Calculated properties

r2SCAN gives Pd₆La₂B(0001) surface (#164) (slab thickness = 5.3 Å) a computed Eg of 0.00 eV.

r2SCAN predicts that Pd₃PtTe₈ (#12) has an a-axis lattice constant of 10.54 Å, a unit-cell edge length b of 8.129 Å and a lattice parameter c of 8.784 Å.

r2SCAN gives a neutral Ga vacancy defect (VGa) (14-fold site) in Ga₈Pd₄Y (#12) (supercell of 26 atoms) an electronic density of states near the Fermi level (within about 0.4 eV) of 0.353 states/eV per atom.

MS1 gives Ir₂HfMg(110) surface (#225) (slab thickness = 4.5 Å) (remark: doubtful: it includes the strain energy of another functional's geometry) a specific surface energy of 2.08 J m-2.

PET-MAD-S 1.6 (machine-learned potential) gives Ga₂Ta₄N (#55) a G_VRH of 99.15 GPa, a Young's modulus (Voigt–Reuss–Hill average) of 252.1 GPa, a Poisson's ratio (Hill) of 0.271, a longitudinal sound speed in the polycrystalline material of 4.824 km s⁻¹, an aggregate shear-wave velocity VS of 2.702 km s⁻¹ and a Debye temperature ΘD from the average sound velocity of 360.5 K.

HSE06 predicts that substitutional Mn on the Ag site (MnAg) (site 1 of 3) in SnAg₂Se₃ (#43) (1/8 substitution) (remark: doubtful: the moment doesn't fit the electron count, so bands are partly filled on this k-mesh) has a computed energy of the lowest unoccupied state relative to the highest occupied state of 0.000 eV, a total spin magnetic moment of the cell of 4.5 Bohr magnetons and a maximum site-projected spin moment of 4.390 Bohr magnetons.

HSE06 gives BaLaZn4 (P6/mmm) an electronic density of states near the Fermi level (within about 0.4 eV) of 0.643 states/eV per atom, a C11 of 67.45 GPa, a C12 of 40.89 GPa, a C13 of 16.35 GPa, a C33 of 54.42 GPa and a C44 of 0.23 GPa.

DD-r2SCANH gives AlGaIn₆N₈ (#6) a computed maximum bandgap in the neighbourhood of the Fermi energy of 1.262 eV and a computed energy of the lowest unoccupied state relative to the highest occupied state of 1.262 eV.

r2SCAN predicts that substitutional Sn on the Pb site (SnPb) in PbNa₂I₄ (#65) (1/4 substitution) has a computed maximum bandgap in the neighbourhood of the Fermi energy of 2.813 eV and a computed energy of the lowest unoccupied state relative to the highest occupied state of 2.813 eV.

HSE06 predicts that the (110) surface of PtPdTe4 (C2/m) (7.9 Å film) has an electronic density of states near the Fermi level (within about 0.2 eV) of 0.272 states/eV per atom.

PET-OMat-S (machine-learned potential) predicts that Ni₂PtCoSiGe (#44) has a cell volume per atom of 12.7 Å3/atom.

r2SCAN gives Pt₅Fe(101̄0) surface (#189) (slab thickness = 8.2 Å) an electronic density of states near the Fermi level (within about 0.2 eV) of 0.925 states/eV per atom, a spin polarisation of the electronic states near the Fermi level of -38.18 % and a maximum site-projected spin moment of 3.560 Bohr magnetons.

r2SCAN predicts that Cd₃Zr(111) surface (#221) (slab thickness = 12.5 Å) has an average nearest-neighbor distance ⟨dNN⟩ of 3.043 Å, an extent of the slab's atomic coordinates along the surface normal of 10.13 Å and a minimum interatomic distance of 3.012 Å.

r2SCAN predicts that BiInAg(110) surface (#216) (slab thickness = 4.8 Å) has a specific surface energy of 0.43 J m-2.

TM predicts that substitutional Te on the Cl site (TeCl) (site 1 of 4) in AlCuCl₄ (#33) (1/16 substitution) has a total spin magnetic moment of the cell of 1.005 Bohr magnetons and a maximum site-projected spin moment of 0.360 Bohr magnetons.

r2SCAN predicts that substitutional Au on the Pt site (AuPt) in AlGaPt₂Sr (#119) (1/10 substitution) has a substitution energy E_sub of 0.81 eV.